Computed values

sapphire (Al2O3), C_O defect, net spin 1 μB at charge -1 and 0 μB at charge -2, in a metastable form at charge -2 by HISS (remark: such values missed their lab check) → emission width at 0 K (electron capture at charge -1) 0.78 eV, emission width at 0 K (hole capture at charge -2) 0.79 eV
W (Im-3m, cubic), periodically ordered alloy containing 1 Pt_W per 16 W lattice sites, neutral W15Pt cell of symmetry Pm-3m, in tension along [100], other stresses relaxed by RPBE → true tensile stress (at 1% tensile strain) 3.04 GPa, true tensile stress (at 2.5% tensile strain) 7.15 GPa, true tensile stress (at 5% tensile strain) 12.7 GPa, true tensile stress (at 7.5% tensile strain) 16.6 GPa, true tensile stress (at 10% tensile strain) 18.5 GPa, true tensile stress (at 12.5% tensile strain) 19.1 GPa